Calculated properties

According to r2SCAN, In2SSe2 (space group R-3m) has an electron band mass of 0.27 m0. According to r2SCAN+rVV10, VTe2 (space group P-6m2) (+2% biaxial strain in the (0001) plane) has a magnetic moment per atom of 0.33 μB per atom. According to r2SCAN, ScInN2 (space group P4mm) has a lowest zone-centre optic mode frequency (negative when imaginary) of 87.39 cm⁻¹, an average lattice thermal conductivity at room temperature of 12.55 W/(m K), a 300 K lattice thermal conductivity (LTC) transverse to the c axis of 14.41 W/(m K), a phonon thermal conductivity along the c-axis at room temperature of 8.837 W/(m K) and an isotropic average of the lattice thermal conductivity tensor at room temperature in the absence of isotopic disorder of 12.56 W/(m K). At the PBEsol level, Sc2PSe (space group P4/mmm) (remark: without LO-TO splitting) shows a highest optical phonon frequency at Γ of 311 cm⁻¹. At the HSEsol+SOC level, LaHfNi2Ge2 (space group P-3m1) shows a cell volume per atom of 17.7 A^3/atom. At the r2SCAN level, RbLi2BiBr3Cl3 (space group P1) (+1% (100) biaxial strain) shows a longest Rb bond length in the first coordination shell of 3.609 Å and a relative change in the (100) interplanar spacing of -0.715 %. According to HSE06+BSE, CsPbInCl6 (space group P312) has an EB of the lowest-lying direct exciton of 1.328 eV, an optical gap (lowest bright exciton) of 3.441 eV and a BSE refractive index at 589 nm of 1.895. At the PBEsol level, HfTaAl (space group Ima2) (in the HfTaGa lattice) shows an electronic density of states near the Fermi level (within about 0.2 eV) of 0.494 states/eV per atom, a Drude plasma energy ħω_p averaged over directions of 2.997 eV and a directionally averaged resistivity–mean free path product of 22.21 10⁻¹⁶ Ω m². At the LDA level, MgSn2S3 (space group I4/mmm) shows a lowest zone-centre optic mode frequency (negative when imaginary) of 49.72 cm⁻¹. According to PET-OMAD-S (machine-learned potential), W2TiAl (space group P42/mmc) has a lowest zone-centre optic mode frequency (negative when imaginary) of 91.01 cm⁻¹. At the PBEsol level, Ge2SSe3 (space group C2) shows a bulk elastic modulus of 19 GPa. At the PBEsol level, Re2CoZn (space group P4mm) shows a C12 of 207.9 GPa, a C13 of 225.3 GPa, a C33 of 291.0 GPa, a C44 of 129.1 GPa, a largest local spin magnetic moment μ_spin of 0.665 Bohr magnetons and a ν_VRH of 0.341. At the PET-OMat-S+D3(BJ) (machine-learned potential) level, solid hydrogen peroxide (HO) (space group P4_12_12) (+2.4% biaxial strain in (110), no Poisson relaxation) (remark: without LO-TO splitting) shows a highest optical phonon frequency at Γ of 3170 cm⁻¹. According to vdW-DF2, SnPtO4 (space group I41md) (remark: doubtful: it includes the strain energy of another functional's geometry) has a formation energy from the elements of -1.10 eV atom⁻¹. According to MACE-MPA-0 (machine-learned potential), Cs2CdGeS4 (space group I-4) has a cell volume per atom of 31.8 A^3/atom. At the optB88-vdW level, Cs5AuO2Se (space group P4/mmm) shows a cell volume per atom of 38.1 A^3/atom. At the r2SCAN level, PoGa2S4 (space group I4/m) shows a cell volume per atom of 24.9 A^3/atom. At the r2SCAN level, BaCuSn (space group P-6m2) shows a ρλ perpendicular to the c-axis of 13.44 10⁻¹⁶ Ω m² and a bulk resistivity × MFP, c direction of 86.62 10⁻¹⁶ Ω m². According to r2SCAN+D3(BJ), Sc2In3AlN6 (space group C2/m) has a formation energy from the elements of -0.92 eV atom⁻¹. According to PBEsol+D3(BJ), GaAl3P2Bi2 (space group R3m) (-1.5% biaxial strain in the (0001) plane) has a cell volume per atom of 24.3 A^3/atom. According to HSE06, LiNbO3-type TiFeO3 (remark: doubtful) has a computed bandgap energy of 2.26 eV. According to r2SCAN, LuTiSbO6 (space group P312) (on the lattice of LuHfSbO6) (remark: without LO-TO splitting) has a highest optical phonon frequency at Γ of 644 cm⁻¹. At the PET-MAD-S 1.6 (machine-learned potential) level, FrCsPb2F6 (space group Fm-3m) (-2.4% (111) biaxial strain) (remark: without LO-TO splitting) shows a highest optical phonon frequency at Γ of 463 cm⁻¹. At the LDA level, ZnHgTi2O6 (space group R3) (ε_[0001] = +1.2%, uniaxial) shows a computed Eg (direct) of 2.509 eV.